Simulation summary

Formula & Symmetry & Case & Theory & Remark & Result \\
\hline
L12 TiPd3 & Pm-3m & Sc substituting for Ti, 25% Sc & r²SCAN & doubtful: the average over energy may be far from the value at the Fermi level itself, and can even change the other way & electronic density of states near the Fermi level (within about 0.4 eV) 0.235 states/eV per atom \\
Sc1 Zr8 & - & thin film exposing the (10-10) face, about 7 Å thick ({11-20} on the underlying hexagonal axes) & HSE & - & WF 4.27 eV \\
monoclinic ordered SnS1.75Te0.25 & #6 & neutral S on the Sn site (S_{Sn}) (site 1 of 4), 24-atom cell, from the pure elements & r2SCAN+SOC & doubtful: it includes the strain energy of another functional's geometry & energy of formation 2.73 eV \\
orthorhombic O4 Sn1 Sr2 & #64 & substitutional Na impurity at the Sr site (Na_{Sr}), 1 in 8 & vdW-DF & - & total magnetic moment per cell 0.999 μ_B; largest local spin magnetic moment μ_spin 0.290 μ_B \\
Ti4AlN3 & P63/mmc & Cr substituting for Al, 12.5% Cr & optPBE-vdW & doubtful: the cell isn't fully relaxed & total magnetic moment per cell 3.118 μ_B; largest local spin magnetic moment μ_spin 2.829 μ_B \\
hexagonal Co3N & - & substitutional As impurity at the N site (As_{N}), 1 in 6 & r²SCAN & - & substitution energy 1.51 eV \\
monoclinic Al1 F5 Nb1 & #12 & - & LDA & doubtful: the average over energy may be far from the value at the Fermi level itself, and can even change the other way & electronic density of states near the Fermi level (within about 0.4 eV) 0.732 states/eV per atom \\
monoclinic Al3 Ga4 In1 N8 & #6 & neutral Ga on the In site (Ga_{In}), 64-atom cell, from the pure elements & GGA-PBEsol & - & energy of formation -1.70 eV \\
tetragonal Au3 Pd4 Sc1 & #139 & (100) surface plane, 6.1 Å film & HSE & - & WF 4.61 eV \\
hexagonal As4 Br1 K1 O6 & #191 & neutral interstitial Cu (Cu_{i}), 36-atom cell, from the pure elements & r2SCAN+D3(BJ)-ATM & doubtful: it includes the strain energy of another functional's geometry & energy of formation 2.64 eV \\
Nb2WMo & P4/mmm & (110) surface, 9.0 Å film & LDA & doubtful: it includes the strain energy of another functional's geometry & surface energy γ 3.01 J m-2 \\
trigonal Ir1 La2 & #164 & (10-10) surface plane, 10.9 Å film & r²SCAN & - & mean nearest-neighbour distance 2.791 angstrom; vertical distance between the film's topmost and bottommost nuclei 9.093 angstrom; minimum interatomic distance 2.722 angstrom \\